HSE06 ΔSCF on r²SCAN+rVV10 geometries gives a surface Ga atom (bonded to 3 N, and to O of the adsorbate; level with the adsorbate-free surface's top heavy atom) beside intact adsorbed AlMe2(OiPr) on clean GaN(10-10) surface (coverage 1.01 per nm²) (remark: its lab check passed, but had no case like this; its calibration, in a metal, may not carry over; at best metastable, as a reacted form is lower) a core-level Ga 2p3/2 binding energy (from the vacuum level of the adsorbate-free surface, calibrated to one measured line) of 1121.72 eV.